Calculated properties

crystal	space group	method	result
Cu2Te2O5Br2	P-4, #81	r²SCAN+U	formation energy -0.92 eV atom⁻¹
Na2CoPt2O6	C2/m, #12	r²SCAN+U	energy above the hull (EAH) 0.0 meV per atom; crystal density 7.44 g cm⁻³; ΔH_f (incl. SOC) -1.254 eV atom⁻¹
Ba2SrNb5O15	P4/mbm, #127	HSE06	theoretical band-gap energy 0.00 eV
CrPt6Sn	P4/mmm	r²SCAN	avg. Bader vol. (Cr) 9.6 Å^3; avg. Bader vol. (Pt) 16.9 Å^3; avg. Bader vol. (Sn) 13.4 Å^3
Rb4U5O16Cl2	P2_1/c, #14	HSE06	theoretical smallest valence-to-conduction band separation at the same k-point 3.47 eV; theoretical E_g^SOC 3.03 eV; theoretical minimum direct band gap with spin-orbit coupling 3.07 eV
Zr5Si3Sb	P6_3/mcm, #193	r²SCAN	avg. Bader vol. (Zr) 15.7 Å^3; avg. Bader vol. (Si) 24.5 Å^3; avg. Bader vol. (Sb) 23.9 Å^3
NiCm6Si2S14	P3, #143	r²SCAN	in-plane (ab) hole effective mass 5.5 m₀; hole effective mass along the c axis 34 m₀
Ti2FeGe2	C2/m, #12	r²SCAN	Ti 3d partial density of states at the Fermi level per eV per Ti atom 0.75; Fe 3d partial density of states at the Fermi level per eV per Fe atom 0.65; Ge 4s partial density of states at the Fermi level per eV per Ge atom 0.006; Ge 4p partial density of states at the Fermi level per eV per Ge atom 0.086
Cs2AgPdO4	Amm2, #38	r²SCAN	electron effective mass along a 5.5 m₀; b-axis electron effective mass 18 m₀; m_e* along c 43 m₀
Mg2RhIn3	P6_3/mmc, #194	r²SCAN	Rh 4d partial density of states at the Fermi level per eV per Rh atom 0.49; In 5s partial density of states at the Fermi level per eV per In atom 0.066; In 5p partial density of states at the Fermi level per eV per In atom 0.40
CsTlGeOSe2	C2/m, #12	r²SCAN+rVV10	shortest Ge–O bond length 1.84 Å; shortest Ge–Se bond length 2.29 Å; shortest Tl–Se bond length 2.94 Å; shortest Cs–O bond length 3.18 Å
strontium metavanadate (SrV2O6)	Pnma, #62	r²SCAN	second-order elastic constant C44 58.0 GPa; second-order elastic constant C55 32.5 GPa; second-order elastic constant C66 58.9 GPa
Hf2GeC	P63/mmc	r²SCAN	interband part of Im ε(ω) at a photon energy of 3 eV 14; interband part of Im ε(ω) at a photon energy of 5 eV 7.9
C9H3Cl3N4O5	P21	r²SCAN+rVV10	hole effective mass along the b axis 7.2 m₀; hole effective mass along the c axis 7.4 m₀; m_h* (⊥ bc plane) 31 m₀
La3MnFeS7	P6_3, #173	r²SCAN	5d-projected electron count per La site in the occupied bands 1.7; 4f-projected electron count per La site in the occupied bands 0.2; band center ε_4f − E_VBM of occupied La states -1.77 eV; 3d-projected electron count per Mn site in the occupied bands 5.3; band center ε_3d − E_VBM of occupied Mn states -2.60 eV; 3d-projected electron count per Fe site in the occupied bands 6.2
HfTiPd4	C2/m	r²SCAN	B_0 173 GPa
Y2MgIr4Si3	P-4m2	r²SCAN	avg. Im ε_inter for λ from 800 to 2500 nm 27
La2Zn3In5	Ibam, #72	r²SCAN	5s-projected electron count per In site in the occupied bands 1.2; occupied In 5s band centre relative to E_F -6.09 eV; 5p-projected electron count per In site in the occupied bands 2.5; occupied In 5p band centre relative to E_F -3.04 eV
MgCo4(P2O7)4	P1, #1	r²SCAN+U	second-order elastic constant C11 114 GPa; second-order elastic constant C12 29.8 GPa; second-order elastic constant C13 27.5 GPa; second-order elastic constant C22 83.3 GPa; second-order elastic constant C23 50.0 GPa; second-order elastic constant C33 149 GPa
Sr2Pd3InSb4	P-4m2, #115	r²SCAN+rVV10	avg. Bader vol. (Sr) 19.8 Å^3; avg. Bader vol. (Pd) 23.1 Å^3; avg. Bader vol. (In) 22.1 Å^3; avg. Bader vol. (Sb) 28.0 Å^3
FrMnInF6	Imma	r²SCAN+U shifted to the HSE06 gap	refractive index extrapolated to infinite wavelength 1.50; electronic contribution to the dielectric constant 2.24; real part of the complex refractive index at 589 nm 1.51; optical birefringence (λ → ∞) 0.007; birefringence at a wavelength of 589 nm 0.007; Abbe number 53
TaPt2Se3	P21/m	r²SCAN+rVV10	avg. Im ε_inter for λ from 800 to 2500 nm 13
C4H12N2O13Si6	C2/c, #15	r²SCAN+rVV10 shifted to the HSE06 gap	refractive index extrapolated to infinite wavelength 1.55; electronic contribution to the dielectric constant 2.40; real part of the complex refractive index at 589 nm 1.56; optical birefringence (λ → ∞) 0.020; birefringence at a wavelength of 589 nm 0.021; Abbe number 82
LiCuAl2S4	I-4	r²SCAN	formation energy -1.22 eV atom⁻¹